α-Al₂O₃(0001) (hydroxylated, bridging OH: 15.3 nm⁻²), band of the antisymmetric Si-C stretch of CH3 bonded to Si (mixed with the Al-O stretch of OH bonded to two Al; rock of CH3 bonded to Si; 2 modes per cell) at the reacting site after the step O-H* + SiMe3(NMe2) → O-SiMe3* + HNMe2, cell covering 1.4 square nanometres by PBEsol (remark: the product may have lower forms) → mean length of the stretching bonds 1.882 Å
Mg2Pd in Fd-3m, r2SCAN structure by PBEsol → mean Fermi velocity 6.04 ×10⁵ m/s
O_i near the a-HfO₂/a-InGaZn₄O₇ interface, 0.5 Å from interface 1 in a-InGaZn₄O₇, bonded to 2 O for q = +2 and to 2 Hf + 1 Zn for q = -2, EF at the VBM of a-InGaZn₄O₇, relative to O₂ molecules by r2SCAN (remark: one site in one model; includes a wider rearrangement of the stack; the defect moves or rebonds away from this site; not checked against measurements) → formation energy (charge -2) 2.28 eV
VN in P-6m2, dissolved Re, rich limits set by the pure elements or spontaneous vacancies, ignoring other compounds by r2SCAN (remark: not checked against measurements; this route is in doubt) → equilibrium activation energy of diffusion as an interstitial, from its most stable site (V-rich) 11.89 eV, equilibrium activation energy of diffusion as an interstitial, from its most stable site (N-rich) 14.60 eV
clean Co(0001) surface, surface Co atom (bonded to 9 Co, and to C of the adsorbate; 0.4 Å above the adsorbate-free surface's top heavy atom) beside intact adsorbed 1,3-dimethylimidazol-2-ylidene, adsorbate coverage of 1.19 per nm² by PBEsol ΔSCF on r2SCAN+rVV10 geometries (remark: its lab check passed, but had no case like this; its calibration, in a metal, may not carry over; about the mean of a spin-split line) → core-level Co 2p3/2 binding energy (from the Fermi level, calibrated to one measured line) 778.31 eV
clean β-Si₃N₄(10-10) surface, Cl atom (bonded to Si) of intact adsorbed SiH2Cl2, adsorbate coverage of 0.76 per nm² by PBEsol ΔSCF on r2SCAN+rVV10 geometries (remark: its lab check passed, but had no case like this; at best metastable, as a reacted form is lower) → core-level Cl 2p3/2 binding energy (from the vacuum level of the adsorbate-free surface, calibrated to one measured line) 206.21 eV
monoclinic zirconia, complex formed by a Ca substitutional on Zr and a N substitutional on O, charge +2, spin 1/2, on the O site with 3 Zr at a mean 2.09 Å, about C1 symmetry, nucleus: N with 2 O at 1.33 to 1.37 Å, 2 Zr at 2.48 to 2.58 Å and 1 Ca at 2.94 Å, part of the defect and with the most spin by PBEsol on HSE06 geometries → isotropic ¹⁴N hyperfine coupling a 23.4 MHz, axial ¹⁴N hyperfine coupling b (A∥ = a + 2b) 35.0 MHz, quadrupole coupling eQVzz/h of ¹⁴N 4.77 MHz, net spin on the atom (in its Voronoi cell) 0.579 electrons
Ni at the Σ9 (114)[1-10] symmetric tilt boundary in face-centred cubic Rh, substituted for Rh, areal solute concentration 3.26 atoms/nm² by r2SCAN + Landauer transport (remark: this method missed its lab check on pure metals' clean boundaries; what a magnetic solute adds depends strongly on the functional; the functionals differ on the solute's moment; may not be converged) → specific resistance of one spin channel alone (spin up) 0.879 fΩ m², specific resistance of one spin channel alone (spin down) 0.842 fΩ m²
beta-gallium oxide, complex formed by a C substitutional on O and a Ca substitutional on Ga, charge 0, spin 1/2, on the O site with 3 Ga at a mean 1.91 Å and the Ga site with 6 O at a mean 2.00 Å, about C1 symmetry, nucleus: O with 3 Ga at 1.83 to 1.99 Å, 2.71 Å from the atom with the most spin by DD-PBE0 on HSE06 geometries → isotropic ¹⁷O hyperfine coupling a -23.4 MHz, axial ¹⁷O hyperfine coupling b (A∥ = a + 2b) -4.73 MHz, quadrupole coupling eQVzz/h of ¹⁷O 4.74 MHz, net spin on the atom (in its Voronoi cell) 0.029 electrons
fluorinated ZnO(10-10) surface of wurtzite, 11.9 F per nm², surface Zn atom (bonded to O and 2 F, and to O of the adsorbate; 0.9 Å below the adsorbate-free surface's top heavy atom) beside intact adsorbed MeOH, adsorbate coverage of 0.75 per nm² by HSE06 ΔSCF on r2SCAN+rVV10 geometries (remark: its lab check passed, but had no case like this; the surface is metastable, as it has a lower form; its calibration, in a metal, may not carry over) → core-level Zn 2p3/2 binding energy (from the vacuum level of the adsorbate-free surface, calibrated to one measured line) 1028.10 eV
aq. reaction producing H₂O + GeF₂(OH)(OSiH₃) from H₂O₂ + GeF₂(OH)(SiH₃), in pure water, 1 M undissociated molecules, continuum solvation only by DLPNO-CCSD(T)/CBS//B3LYP-D4 plus ωB97M-V/SMD solvation (remark: checked against only a few measurements) → Gibbs energy of reaction at 25 °C -427.2 kJ/mol
zinc blende boron phosphide, Pd interstitial by DD-RSH-CAM (remark: a lower state may be missing; unreliable, as a larger cell changes the relaxation energy greatly; this method missed its lab check on levels) → relaxation energy (electron capture at charge +1) 0.47 eV, mean phonon energy (electron capture at charge +1) 38 meV
reaction CO* → C* + O* on Ru/Si-terminated CsCl-type RuSi(110) precovered with 14.4 Si per nm², 0.97 nm² of surface per periodic cell by r2SCAN+rVV10//rev-vdW-DF2 (remark: the same calculation in rev-vdW-DF2 missed its lab check on clean surfaces' barriers; an adsorbed state may be short-lived; the surface itself rearranges) → activation barrier from the adsorbed reactant 1.11 eV
wurtzite aluminum nitride, complex formed by a B substitutional on Al and a Zr substitutional on Al, charge 0, spin 1/2, about C1 symmetry, nucleus: Al with 4 N at 1.87 to 1.94 Å, 2.89 Å from the atom with the most spin by r2SCAN on HSE06 geometries → quadrupole coupling eQVzz/h of ²⁷Al -4.25 MHz, net spin on the atom (in its Voronoi cell) 0.059 electrons
zinc blende gallium phosphide, O substitutional on P, charge +1, C3v symmetry, local vibrational mode: the 2nd highest of 2 found about its light atoms, in a phonon gap by HSE06 at r2SCAN's lattice (remark: its lab check passed, but had no case like this) → harmonic wavenumber (64-site cell, one k-point) 288 cm-1
the gas-phase protolysis WO2Cl2 + HN(CH3)2 → WO2(N(CH3)2)Cl + HCl by transition-state theory with Eckart tunneling on ωB97M-V//ωB97X-D3(BJ) (remark: this method missed its lab check on rates) → log10 of the reaction probability per collision (100 °C, high-pressure limit) -10.8, log10 of the reaction probability per collision (200 °C, high-pressure limit) -9.7, log10 of the reaction probability per collision (300 °C, high-pressure limit) -8.9, log10 of the reaction probability per collision (400 °C, high-pressure limit) -8.3
W_Ga with added H near the a-Al₂O₃/a-InGa₃Zn₂O₈ interface, 6.4 Å from interface 1 on the amorphous InGa₃Zn₂O₈ side by TASK (remark: one site in one model; the glass itself may hold the carrier; includes a wider rearrangement of the stack; an unsure charge correction; not checked against measurements) → transition level above valence band of amorphous InGa3Zn2O8 (+4/+3) 1.84 eV
the reaction MoO2I2* → MoO2I* + I* on Mo(110) precovered with 8.9 C per nm², 1.12 nm² cell by rev-vdW-DF2 (remark: this method missed its lab check on clean surfaces' barriers; the surface itself rearranges; the layer rearranges into a higher form than its reference, and a lower one may exist; the layer has a lower arrangement that the search missed; may include a further rebuilding of the surface) → reverse activation barrier from the separately adsorbed products 0.55 eV
a shorted capacitor of polar (Pca21) ZrO2 (111) between Ru(0001) electrodes, 6 cation planes thick, hcp Ru strained to fit the film, abrupt single-domain model, polarization counted from cubic fluorite, with 1/2 O added and 1/2 H added for each outermost cation at its top interface, at the bottom electrode by LDA on r2SCAN+rVV10 geometries (remark: the same calculation in r2SCAN+rVV10 missed its lab check; includes any change in the interface's bonding) → change in the electron barrier on polarization switching (pointing away from the electrode minus toward it) -0.18 eV
zinc blende ZnSe, Ba substitutional on Zn, growth conditions chosen to minimise the dopant's formation energy, chemical potentials of -3.07 eV (Ba) and 0 eV (Zn) referenced to the elements by r2SCAN with HSE06 band edges (remark: not converged with the cell's size; not checked against measurements) → formation energy with Fermi level at valence band top (charge +2) 2.04 eV, formation energy with Fermi level at valence band top (charge 0) 2.38 eV, formation energy with Fermi level in mid gap 2.38 eV
monoclinic hafnium oxide, complex formed by a Ba substitutional on Hf and an O vacancy, lowest formation energy configuration for each q by r2SCAN (remark: not checked against measurements) → transition level above valence band (-1/-2) 4.42 eV, pressure coefficient of the transition level's height above the valence band (-1/-2) 18 meV/GPa, pressure coefficient of the transition level's depth below the conduction band (-1/-2) -13 meV/GPa
single hafnium adatom on bare WC(0001) ending in W by r2SCAN+rVV10 → distance to the nearest W atom (at its lowest site) 2.72 Å, height above the clean surface's outermost atom (at its lowest site) 2.11 Å, Bader charge (at its lowest site) 0.61 e, magnitude of its Hirshfeld spin moment (at its lowest site) 1.07 μB
gas-phase adduct of Ti(NH₂)₃Br with NH₃ preceding protonolysis to Ti(NH₂)₄ and HBr, spin singlet by ωB97X-D3(BJ) → entropy at 298 K and 1 bar relative to the separated reactants -135.8 J/(mol K), total Hirshfeld charge on the first reactant's atoms -0.23 e
the third transition state in the aqueous cleavage of the Ta-O bond of TaO(OH)2-OTaO(OH)2 (a cluster model of Ta2O5) by HF, 3 further explicit waters, etchant at 1 mol/L, a path on which the metal first binds the new group; at this point: Ta-O breaks and H transfer by B3LYP-D4/C-PCM → Ta-O distance (bond to the leaving group) 2.945 Å, magnitude of the imaginary frequency 92 cm-1